DFT results

Q: What does r2SCAN meta-GGA give for HfTi3Bi3 (space group R-3, rhombohedral)?
A: The magnitude of the Ti quadrupole coupling constant is 22.6 MHz, the highest-frequency Ti NQR line is 4.53 MHz, the principal EFG component Vzz at the Bi site is 24.5 ×10²¹ V/m², the EFG asymmetry parameter η at the Bi site is 0.36, the magnitude of the Bi quadrupole coupling constant is 250 MHz and the highest-frequency Bi NQR line is 41.2 MHz.

Q: What does r2SCAN meta-GGA give for Ti4TaIn3 (space group I4/mmm, tetragonal)?
A: The magnitude of the Ta quadrupole coupling constant is 419 MHz and the highest-frequency Ta NQR line is 89.7 MHz.

Task: estimate the r2SCAN meta-GGA result for CsAlSiO4 (space group Pna21, orthorhombic).
Answer: magnitude of the Al quadrupole coupling constant 0.772 MHz, highest-frequency Al NQR line 0.225 MHz, principal EFG component Vzz at the Si site 0.167 ×10²¹ V/m² and EFG asymmetry parameter η at the Si site 0.88

Q: What does r2SCAN+rVV10 give for C4H10ClN (space group Pnma)?
A: The magnitude of the Cl quadrupole coupling constant is 6.09 MHz and the highest-frequency Cl NQR line is 3.06 MHz.

Q: What does r2SCAN+rVV10 give for SrLaAsO (space group Pmc21)?
A: The magnitude of the La quadrupole coupling constant is 125 MHz, the highest-frequency La NQR line is 26.7 MHz, the principal EFG component Vzz at the As site is 4.32 ×10²¹ V/m², the EFG asymmetry parameter η at the As site is 0.72, the magnitude of the As quadrupole coupling constant is 32.5 MHz and the highest-frequency As NQR line is 17.6 MHz.

Q: What does r2SCAN+rVV10 give for AuGeSb2 (space group I-42d, tetragonal)?
A: The magnitude of the Sb quadrupole coupling constant is 177 MHz and the highest-frequency Sb NQR line is 47.0 MHz.

Task: estimate the r2SCAN+rVV10 result for LaIn2GaI6 (space group R3, rhombohedral).
Answer: magnitude of the Ga quadrupole coupling constant 3.06 MHz and highest-frequency Ga NQR line 1.53 MHz

Q: What does r2SCAN+rVV10 give for Sb2OF8 (space group C2/m, monoclinic)?
A: The magnitude of the O quadrupole coupling constant is 11.1 MHz and the highest-frequency O NQR line is 3.31 MHz.

Task: estimate the r2SCAN+rVV10 result for CuInF6 (space group C2/m).
Answer: magnitude of the In quadrupole coupling constant 167 MHz and highest-frequency In NQR line 26.3 MHz

Task: estimate the r2SCAN+U result for CaVO3 (space group C2/c).
Answer: magnitude of the V quadrupole coupling constant 4.17 MHz and highest-frequency V NQR line 0.867 MHz

Q: What does r2SCAN meta-GGA give for ErZnGa (space group P63/mmc, hexagonal)?
A: The magnitude of the Ga quadrupole coupling constant is 18.5 MHz and the highest-frequency Ga NQR line is 9.23 MHz.

Q: What does r2SCAN+U give for Ba3Mn2MoO9 (space group P-3m1, trigonal)?
A: The magnitude of the Mo quadrupole coupling constant is 0.131 MHz and the highest-frequency Mo NQR line is 0.039 MHz.

Q: What does r2SCAN+rVV10 give for Mn(NH2)2F2 (space group C2/m, monoclinic)?
A: The magnitude of the N quadrupole coupling constant is 1.26 MHz, the highest-frequency N NQR line is 1.20 MHz, the principal EFG component Vzz at the F site is 11.8 ×10²¹ V/m² and the EFG asymmetry parameter η at the F site is 0.01.

Task: estimate the r2SCAN+rVV10 result for BaLaAuSe3 (space group Cmcm, orthorhombic).
Answer: magnitude of the La quadrupole coupling constant 16.5 MHz and highest-frequency La NQR line 3.49 MHz

Task: estimate the r2SCAN meta-GGA result for Zr5Ge3O (space group P63/mcm, hexagonal).
Answer: magnitude of the O quadrupole coupling constant 0.432 MHz and highest-frequency O NQR line 0.130 MHz

Q: What does r2SCAN meta-GGA give for matlockite-type BaClF (space group P4/nmm, tetragonal)?
A: The magnitude of the Cl quadrupole coupling constant is 2.46 MHz, the highest-frequency Cl NQR line is 1.23 MHz, the principal EFG component Vzz at the F site is 0.098 ×10²¹ V/m² and the EFG asymmetry parameter η at the F site is 0.00.

Task: estimate the r2SCAN meta-GGA result for MgNi5Sb (space group P4/mmm, tetragonal).
Answer: magnitude of the Sb quadrupole coupling constant 79.3 MHz and highest-frequency Sb NQR line 23.8 MHz

Q: What does r2SCAN meta-GGA give for BaAu4Al4 (space group P42/nmc, tetragonal)?
A: The magnitude of the Al quadrupole coupling constant is 2.95 MHz and the highest-frequency Al NQR line is 0.882 MHz.

Task: estimate the r2SCAN meta-GGA result for Sc3Ru3GeAs2 (space group P-62m, hexagonal).
Answer: magnitude of the Ru quadrupole coupling constant 30.2 MHz, highest-frequency Ru NQR line 8.96 MHz, principal EFG component Vzz at the Ge site -3.95 ×10²¹ V/m², EFG asymmetry parameter η at the Ge site 0.00, magnitude of the Ge quadrupole coupling constant 18.7 MHz and highest-frequency Ge NQR line 3.12 MHz

Task: estimate the r2SCAN meta-GGA result for NiZn3 (space group P63/mmc, hexagonal).
Answer: magnitude of the Zn quadrupole coupling constant 3.88 MHz and highest-frequency Zn NQR line 1.13 MHz

Q: What does r2SCAN+rVV10 give for C2H6CsNO4S2 (space group P21/c, monoclinic)?
A: The magnitude of the N quadrupole coupling constant is 4.15 MHz and the highest-frequency N NQR line is 3.79 MHz.

Task: estimate the r2SCAN+rVV10 result for K3USb3Se8 (space group R-3m, rhombohedral).
Answer: magnitude of the Sb quadrupole coupling constant 43.0 MHz and highest-frequency Sb NQR line 11.6 MHz

Q: What does r2SCAN meta-GGA give for La3Mg2Pt3In (space group Amm2)?
A: The magnitude of the In quadrupole coupling constant is 30.6 MHz and the highest-frequency In NQR line is 5.09 MHz.

Q: What does r2SCAN meta-GGA give for Ba2Pt6InSi (space group C2/m, monoclinic)?
A: The magnitude of the In quadrupole coupling constant is 418 MHz, the highest-frequency In NQR line is 69.1 MHz, the principal EFG component Vzz at the Si site is -3.75 ×10²¹ V/m² and the EFG asymmetry parameter η at the Si site is 0.56.

Q: What does r2SCAN meta-GGA give for La2Pd4InAl3 (space group P-4m2, tetragonal)?
A: The magnitude of the In quadrupole coupling constant is 30.1 MHz and the highest-frequency In NQR line is 5.01 MHz.

Task: estimate the r2SCAN+rVV10 result for CaCuMnTe3 (space group P21/m, monoclinic).
Answer: magnitude of the Cu quadrupole coupling constant 8.63 MHz, highest-frequency Cu NQR line 4.51 MHz, principal EFG component Vzz at the Mn site 1.00 ×10²¹ V/m², EFG asymmetry parameter η at the Mn site 0.13, magnitude of the Mn quadrupole coupling constant 7.99 MHz and highest-frequency Mn NQR line 2.39 MHz

Q: What does r2SCAN meta-GGA give for NaBeB3O6 (space group Pna21, orthorhombic)?
A: The magnitude of the Be quadrupole coupling constant is 0.289 MHz and the highest-frequency Be NQR line is 0.163 MHz.

Task: estimate the r2SCAN meta-GGA result for La2Pd4AlSn3 (space group P-4m2).
Answer: magnitude of the Al quadrupole coupling constant 3.98 MHz and highest-frequency Al NQR line 1.19 MHz

Task: estimate the r2SCAN meta-GGA result for LaAg3Al (space group I4mm, tetragonal).
Answer: magnitude of the Al quadrupole coupling constant 0.926 MHz and highest-frequency Al NQR line 0.278 MHz

Task: estimate the r2SCAN meta-GGA result for Sc6MgHf (space group P4/mmm).
Answer: magnitude of the Hf quadrupole coupling constant 295 MHz and highest-frequency Hf NQR line 63.2 MHz

Q: What does r2SCAN meta-GGA give for La6NiRuIn2 (space group R-3, rhombohedral)?
A: The magnitude of the Ru quadrupole coupling constant is 8.91 MHz, the highest-frequency Ru NQR line is 2.67 MHz, the principal EFG component Vzz at the In site is -2.92 ×10²¹ V/m², the EFG asymmetry parameter η at the In site is 0.00, the magnitude of the In quadrupole coupling constant is 54.4 MHz and the highest-frequency In NQR line is 9.07 MHz.

Q: What does r2SCAN meta-GGA give for Sr3EuIrO6 (space group R-3c, rhombohedral)?
A: The magnitude of the O quadrupole coupling constant is 5.44 MHz and the highest-frequency O NQR line is 1.62 MHz.